compound & symmetry & system & functional & remark & mean rate of pure mass-difference scattering of phonons by defects at 1.5 THz [ns⁻¹] \\
\hline
indium gallium zinc oxide & R3m & phosphorus replacing oxygen, ordered model, O site with 3 Ga and 1 Zn neighbors, q = -1, defect density 1e20 cm⁻³, without phonon-carrier scattering & r2SCAN + T-matrix and Boltzmann transport & this method missed its lab check on dopants that give free carriers; the real, disordered material conducts heat much less well & 0.024 \\